| compound | symmetry | system | functional | remark | result |
|---|---|---|---|---|---|
| reaction RhCp(CO)2* + H* → Rh(CO)2* + CpH* on Rh(111) precovered with 5.1 H per nm² | - | surface cell area 1.57 nm² | optB88-vdW//rev-vdW-DF2 | the same calculation in rev-vdW-DF2 missed its lab check on clean surfaces' barriers; only an estimate, as no saddle converged | ΔE‡ from the separately adsorbed reactants 1.88 eV |
| tetragonal dihafnium silicide | I4/mcm, no. 140 | off-center Cl on the Hf site | RPBE | not checked against measurements | ΔE_f relative to the most stable Cl site (Hf-rich limit set by E_f = 0 for a native defect) 4.93 eV; ΔE_f relative to the most stable Cl site (Si-rich limit set by E_f = 0 for a native defect) 0.00 eV; E_f − E_f,min for Cl sites at mid-range chemical potentials 1.89 eV |